Calculated properties

compound & case & theory & remark & result \\
\hline
F-covered SiO$_2$(0001) (α-quartz, 9.7 F/nm²) & etch step (*O)2SiF2 + CHF3(g) → (*O)SiF3 + *OCHF2 (CHF3 breaking the Si-O back bond), 1.44 nm² cell & rev-vdW-DF2//r2SCAN+rVV10 & not checked against measurements & reactant adsorption energy (negative if bound) -0.17 eV; product energy relative to the separated reactants 1.32 eV; reaction energy ΔE at the best site identified (product minus isolated reactants) 0.87 eV \\
otherwise hydrogen-covered silicon (001)-(2×1) surface & reaction SiH3CH3(g) → SiH2CH3* + H* (dissociative adsorption) at the two atoms of one dimer (bare Si and bare Si), 2.36 nm² cell & r2SCAN+rVV10 & not checked against measurements & adsorption energy before reaction (negative if bound) -0.47 eV; reaction energy from separated reactants to product -2.42 eV \\